Computed values

Compound  Symmetry  Case  Method  Remark  Result
Li3Tl2Br5  C2/m  (010) surface, 6.3 Å film  r2SCAN meta-GGA  -  ionization potential 6.35 eV
Cu3Rh  I4/mmm  (1 0 0) surface plane, 5.5 Å film  DFT (PBEsol)  -  surface energy 2.11 J/m²
AlGaNP  P-4m2  substitutional Pb impurity at the Al site, 1 in 8  r²SCAN+rVV10+SOC  -  substitution energy 3.51 eV
Al7As3P4  R3  substitutional Ge impurity at the P site (site 2 of 2), 1 in 12  DFT-LDA  doubtful: it includes the strain energy of another functional's geometry  substitution energy 2.28 eV
Al3Ga2NP4  Imm2  -  SCAN  -  computed band gap 1.11 eV
H2LiN  C2/c  -  r²SCAN+D3(BJ)  -  hole mass (harmonic mean over directions) 1.213 m_e
YHfP2  R-3m  -  DFT (PBEsol)  without LO-TO splitting  top optical phonon 352 cm⁻¹
Ca4IrO6  R-3c  -  mBEEF  -  computed widest gap near the Fermi level 2.839 eV; computed gap between filled and empty levels 0.000 eV
Ti3Ni3GeSi2  P-62m  (10-10) surface, 21.0 Å film  r2SCAN meta-GGA  -  density of states within about 0.2 eV of the Fermi level 0.607 states/eV per atom
Mg2O4Zr  C2/m  (0 1 0) surface plane, 6.6 Å film  HSE06 hybrid DFT  -  ionization potential 6.21 eV
ordered InAs0.25Sb0.75  C2/m  (0 1 0) surface plane, 10.4 Å film  DFT (PBEsol)  -  density of states within about 0.2 eV of the Fermi level 0.471 states/eV per atom
Sr8AuP5  I-4  neutral Sr vacancy (site 1 of 2), 28-atom cell, from the pure elements  MS1  doubtful: it includes the strain energy of another functional's geometry  defect formation energy 3.82 eV
HgS3Te2Zn4  Cm  neutral S vacancy (site 2 of 3), 30-atom cell  DFT (PBEsol)  -  mean outward shift of the defect site's first shell of neighbours -0.199 Å; largest shift of a host atom 0.823 Å
TiNbCAs  P63mc  -  r2SCAN meta-GGA  -  density of states within about 0.4 eV of the Fermi level 0.282 states/eV per atom
Rh4Cu5  I4/mmm  neutral Cu vacancy (next to 4 Cu and 8 Rh), 27-atom cell  r2SCAN meta-GGA  -  density of states within about 0.4 eV of the Fermi level 1.100 states/eV per atom
DyIn2Ni  Cmcm  (0 0 1) surface plane, 3.7 Å film  WC  -  density of states within about 0.2 eV of the Fermi level 5.192 states/eV per atom; spin polarisation near the Fermi level -77.44 %; largest spin moment on one atom 4.577 μB
zinc-blende InAs  F-43m  Sr substituting for In, 1 in 16  r2SCAN meta-GGA  -  lattice constant a 6.161 Å; mean distance from the doped site to its 4 nearest neighbours 2.945 Å; change in volume per atom 2.554 %
Hf2MoSi2Ta  Pmn21  (1 0 0) surface plane, 5.3 Å film  r2SCAN meta-GGA  -  mean distance to the nearest neighbour 2.605 Å; distance between the film's outermost nuclei 3.853 Å; shortest distance between two atoms 2.516 Å
VPt3Se5Te3  P3m1  Sb substituting for Te (site 2 of 3), 1 in 9  r²SCAN+D3(BJ)  -  substitution energy 0.13 eV
Cs2F4Fe  I4/mmm  -  DFT (PBEsol)  -  net moment 0.57 μB per atom
GeTaV  Pnma  -  DFT (PBEsol)  -  energy of formation -0.46 eV per atom
N2OZr2  C2/m  -  r2SCAN meta-GGA  -  computed widest gap near the Fermi level 2.107 eV; computed gap between filled and empty levels 2.107 eV
Al2GaN6Sc3  P3m1  substitutional C impurity at the N site (site 6 of 6), 1 in 18  BEEF-vdW  -  net spin moment of the cell 1 μB; largest spin moment on one atom 0.334 μB
BaKSb  P63/mmc  (11-20) surface plane, 11.9 Å film  PET-OMat-S (machine-learned potential)  -  surface energy 0.34 J/m²
NbW2Mo4  Fmmm  (110) surface, 5.1 Å film  HSE06 hybrid DFT  -  density of states within about 0.2 eV of the Fermi level 0.736 states/eV per atom
α-zinc orthovanadate  -  substitutional Fe impurity at the vanadium site, 1 in 4  r2SCAN meta-GGA  -  substitution energy 6.04 eV
AsCl5Fr2  I4mm  -  HSE06 hybrid DFT  -  computed widest gap near the Fermi level 4.209 eV; computed gap between filled and empty levels 4.209 eV
ordered PbS0.75Se0.25  P21/m  -  DFT (PBEsol)  doubtful  mean electron mass 0.14 electron masses
CoPt  P4/nmm  (1 1 0) surface plane, 7.6 Å film  r2SCAN meta-GGA  -  net moment 1.19 μB per atom
PtTi  Pnma  (0 1 0) surface plane, 8.9 Å film  DFT (PBEsol)  -  work function 4.74 eV
BeMgSe2  I-42d  (1 1 0) surface plane, 4.0 Å film  r2SCAN meta-GGA  -  electron affinity 2.53 eV
CaIPSr  R3m  neutral Sr vacancy, 28-atom cell, from the pure elements  MS1  doubtful: it includes the strain energy of another functional's geometry  defect formation energy 4.58 eV